DFT results

O3 adsorbed on amorphous Si3N4 with 4.3 NH2 and 4.3 NH per nm², coverage 0.86 per nm², intact | RPBE-D3//r2SCAN+rVV10 (remark: not checked against measurements; one small patch, and a learned potential made the glass; the surface is metastable, as it has a lower form; at best metastable, as a reacted form is lower in r2SCAN+rVV10) | binding energy to the surface (negative if bound): -0.85 eV
*BH₃ → *BH₂ + *H on Mo(110) predosed with bromine to 6.2 atoms nm⁻², supercell area of 1.12 nm² | r2SCAN+rVV10//rev-vdW-DF2 (remark: not checked against measurements) | ΔE_rxn (species adsorbed separately): -0.38 eV
a-InGaZnO (In:Ga:Zn = 10:1:1), In atom (bonded to 5 O; to 6 O without the defect; 2.59 Å from the defect) at interstitial H (charge +1; as a hydroxyl; nearest metals In at 2.6 Å, In at 2.6 Å, In at 3.0 Å, In at 3.1 Å and In at 3.2 Å) | HSE06 on r2SCAN geometries (remark: such values missed their lab check, which had only other elements; a learned potential made the glass; includes a lasting rearrangement of the glass) | ¹¹⁵In quadrupolar coupling constant C_Q: -272 MHz
a 3-atom Ni cluster on monolayer WSe2, lowest form found, unreacted with the surface | r2SCAN+rVV10 (remark: this method missed its lab check; rests on an intact structure that is metastable against reacting with the surface; the flat form isn't level) | Eb/n relative to isolated adatoms (positive = attractive): 0.14 eV | E_f/atom, referenced to the bulk metal: 2.11 eV | cluster binding energy per atom with respect to atoms in vacuum (> 0 if bound): 2.73 eV
Ir(111) (clean surface), surface Ir atom (bonded to 9 Ir, and to Cl of the adsorbate; level with the adsorbate-free surface's top heavy atom; one of 6 alike) beside reacted SnCl4 (split into Cl3Sn (on Ir) and Cl (on Ir)), θ = 0.98 nm⁻² | RPBE ΔSCF on r2SCAN+rVV10 geometries (remark: its lab check passed, but had no case like this; other products may be lower) | Fermi-referenced Ir 4f7/2 XPS binding energy calibrated to a single measured peak: 60.48 eV | Ir 4f7/2 binding energy shift relative to the substrate peak: -0.33 eV
gas-phase dissociative ionization e⁻ + tmeda → (CH3)2NCH2CH2N(CH2)CH3⁺ + H + 2 e⁻, parent molecule: tetramethylethylenediamine | r2SCAN-D4//ωB97X-D3(BJ) | thermodynamic energy threshold E_thr at 0 K: 8.88 eV
amorphous InGaZnO₄ surface with an OH density of 6.9 nm⁻², HfCl4 adsorbed on a full inhibitor layer of aniline (bound by aniline + OH* → C6H6N* + H2O; 4.3 per nm²), less one molecule per cell,, lateral cell area 1.16 nm², under 10 Pa of gas | transition-state theory on rev-vdW-DF2//r2SCAN+rVV10 (remark: not checked against measurements; one patch of a glass that a learned potential made; the slab has a lower form; with estimated vibrations) | base-10 logarithm of the equilibrium fractional coverage of the intact adsorbate at 250 °C, without reactions: -4.9
pristine TiN(100), reaction [C2H5O]* + Mo(PhEt)2 → [C2H5O]Mo(PhEt)* + PhEt (Mo(PhEt)2 = bis(ethylbenzene)molybdenum) at a full inhibitor layer of ethanol (bound by EtOH → C2H5O* + ½ H2; 6.7 per nm²), lateral cell area 1.78 nm², under 10 Pa of gas | transition-state theory on r2SCAN+rVV10 (remark: not checked against measurements; a by-product's leaving isn't counted; a spectator ligand has slipped on or left its metal; from a constrained structure, not a true saddle; its electronic state is in doubt; other bonds change too; with estimated vibrations) | log10 of the net rate per site in s⁻¹ at 150 °C, ignoring competing reactions: -33.6 | log10 of the net rate per site in s⁻¹ at 250 °C, ignoring competing reactions: -27.5 | log10 of the net rate per site in s⁻¹ at 350 °C, ignoring competing reactions: -23.4